First-principles data

D022 Pd3V [I4/mmm], Au substitutional on Pd (Au_Pd) (site 1 of 2), 1 in 24 by HSE06 (remark: doubtful) => net spin moment of the cell 9.043 μB
tetragonal zircon BiVO4 [I41/amd], P substituting for O, 1 in 24 by HSE06 => lattice constant c 6.502 Å, mean distance from the doped site to its nearest neighbour 2.242 Å, change in volume per atom 8.905 %